| compound | case | method | remark | result |
|---|---|---|---|---|
| the reaction Al(C2H5)(Cp)* → Al(C2H5)* + (Cp)* on Al-terminated Al3Ta(110) | - | harmonic transition-state theory on r2SCAN+rVV10//rev-vdW-DF2 | the same calculation in rev-vdW-DF2 missed its lab check on barriers; the saddle has no imaginary mode on a rigid slab | log₁₀ of the forward rate constant k_f (s⁻¹) at 200 °C 9.4; log₁₀ of the forward rate constant k_f (s⁻¹) at 300 °C 9.9; log₁₀ of the forward rate constant k_f (s⁻¹) at 400 °C 10.3; log₁₀(k_−1/s⁻¹), reverse step, per site with θ = 1 for each reacting adsorbate, T = 300 °C 10.8 |
| the aqueous cleavage of the Si-O bond of Si(OSiH3)2(CH3)-OSiH3 (a cluster model of a low-k organosilicate) by H3PO4 | 3 further explicit waters, etchant at 1 mol/L, associative path | PBE0-D3(BJ)/SMD//B3LYP-D4 | this method missed its lab check; the change with temperature is unreliable | log10 of the Eyring rate constant per bond (s⁻¹) at 80 °C and 1 M etchant -2.0; log10 of the Eyring rate constant per bond (s⁻¹) at 160 °C and 1 M etchant -1.4 |
| cassiterite (O2Sn) | substitutional Ca impurity at the Sn site (Ca_Sn) | DD-RSH-CAM | the carriers may be the host's own; a charge may not be stable; the host's gap may be too wide | ε(0/+1) − E_v 1.10 eV; E_c − ε(0/+1) 3.04 eV |
| thermal IrAl ALD (substrate: Al/Ir-terminated IrAl(110), first pulse: IrH(PF3)4, second pulse: Al(CH3CH(CH2)CH3)3) | doses: 10 Pa for 2 s then 100 Pa for 10 s, with 5 s purges | a mean-field microkinetic model on rev-vdW-DF2 (worse than guessing on published processes) | this model missed its lab check; growth from the precursor alone may be false; no growth of IrAl, with solid C favoured; that may be false, as this functional puts deposition too far uphill | net Al atom uptake per ALD cycle at 100 °C 0.00 atoms/nm²; net Ir atom uptake per ALD cycle at 100 °C 0.00 atoms/nm² |
| amorphous InGaZnO4 (cooled at 270 K/ps) | In atom (bonded to 5 O at 2.04 to 2.34 Å), defect-free, quenched sample 5 | LAK on r2SCAN geometries | such values missed their lab check, which had only other elements; a learned potential made the glass; the sign means little, as η is near 1 | ¹¹⁵In C_Q -289 MHz |
| gas-phase dissociation GeMe2(SiH3) → GeMe(SiH3) + CH3 | - | r2SCAN-D4//ωB97X-D3(BJ) | not checked against measurements | 0 K bond dissociation energy 2.26 eV |
| bare W(110) surface | reaction CF3C2H4SH → C3H4F3S* + H* (by S-H scission), 1.13 nm² supercell | RPBE//r2SCAN+rVV10 | not checked against measurements | ΔE_r for forming the adsorbed products from the non-interacting reactants -2.22 eV |
| amorphous SiO2 with a methylated surface, used as a model of SiOCH, having 2.8 Si-CH3 and 1.4 OH per square nanometer | reaction OH* + MeSH → SMe* + H2O (MeSH = methanethiol), 1.45 nm² slab cell, gas phase at 10 Pa | transition-state theory on HSE06-D3(BJ)//r2SCAN+rVV10 | r2SCAN+rVV10 missed its lab check on sticking probabilities; one patch of a glass that a learned potential made; the slab may have a lower form; with estimated vibrations | activation energy for reaction out of the adsorbed state from the Arrhenius equation at 250 °C 1.61 eV; decadic logarithm of the rate coefficient in s⁻¹ for reaction out of the adsorbed state at 250 °C -4.3; log10 of the reverse rate constant in s⁻¹ at 250 °C 3.9; log10 of the probability of reaction per gas-surface collision at 250 °C -14.9 |
| gas-phase ReOBr fragmenting into ReO and atomic bromine | - | ωB97M-V//ωB97X-D3(BJ) | not checked against measurements; a ground state's spin is unsure; lacks the spin-orbit correction | 0 K bond dissociation energy 4.00 eV |
| Cl at the asymmetric 82° grain boundary (-1 3 -2)/(-1 0 1) in C54 TiSi2 | lowest arrangement found, 4.97 solute atoms per nm², with a the shortest axis and c the longest | LAK + Landauer transport | the same calculation in r2SCAN missed its lab check on pure metals' clean boundaries; the solute changed the boundary's structure; a lower structure may exist | change in specific resistance relative to the clean grain boundary 1.03 fΩ m²; area-normalized resistance 3.00 fΩ m²; R̄ (incident from (-1 3 -2) grain) 65.4 %; R̄ (incident from (-1 0 1) grain) 66.2 %; ballistic Landauer conductance per unit area 0.2193 ×10¹⁵ S/m² |
| gas-phase dissociation SnF4(NCMe)⁻ (in loosely held pieces) → SnF3(NCMe) + F⁻ | NCMe: acetonitrile | ωB97M-V//ωB97X-D3(BJ) | not checked against measurements | dissociation energy D_0 3.69 eV |
| clean CoSi2(111) with the surface stacking sequence Si/Co/Si | surface Si atom (bonded to 2 Co and 2 Si, and to C of the adsorbate; level with the adsorbate-free surface's top heavy atom; one of 2 alike) beside intact adsorbed CF, 0.91 nm⁻² coverage | r2SCAN on r2SCAN+rVV10 geometries | at best metastable, as a reacted form is lower; a bond of the surface opens | ground-state QTAIM charge of Si 0.73 e; Bader charge of Si with the core hole (hole charge included) -0.22 e |